{"formula": "monoclinic BiInS3", "sg": "P21/m", "case": "neutral S monovacancy", "xc": "r2SCAN+rVV10", "ΔM_tot per vacancy [μB]": 0.00}
{"formula": "monoclinic CdPSbSn", "sg": "Cc", "xc": "HSE06 hybrid DFT", "theoretical minimum direct energy gap [eV]": 0.59, "theoretical electronic band gap Eg with SOC included [eV]": 0.51}
{"formula": "(0001)-oriented hexagonal In3Tm5 surface", "sg": "P63/mcm", "xc": "r2SCAN meta-GGA", "electron work function [eV]": 3.1}
{"formula": "Nb5S4", "sg": "I4/m", "case": "(120) surface", "xc": "r2SCAN+rVV10", "remark": "perhaps lowered by a distortion", "surface energy γ [J/m2]": 1.3}